First-principles data

Crystal & Symmetry & Functional & Computed bandgap [eV] \\
\hline
AgInGeS4 & I-4, no. 82 & LC-ωPBE & 7.64 \\